DFT results

diamond cubic Si in Fd-3m, Y on Si's site, charge 0, spin 1/2, about C1 symmetry, nucleus: Si with 4 Si at 2.36 to 2.37 Å, 3.07 Å from the atom with the most spin, mean of 2 alike | PBEsol on HSE06 geometries (remark: sensitive to the k-mesh; the isotropic part lacks core polarization) | ²⁹Si a_iso -18.2 MHz | ²⁹Si anisotropic hyperfine parameter b (with A∥ = a + 2b) -0.79 MHz
β-Si3N4 in P63/m, C on Si's site next to a vacancy of N, charge -2, spin 1/2, on the N site with 3 Si at a mean 1.74 Å, about C1 symmetry, nucleus: Si with 3 N at 1.80 to 2.03 Å and 1 C at 1.97 Å, 1.97 Å from the atom with the most spin | PBEsol on HSE06 geometries (remark: the isotropic part lacks core polarization) | ²⁹Si a_iso -41.4 MHz | ²⁹Si anisotropic hyperfine parameter b (with A∥ = a + 2b) 1.27 MHz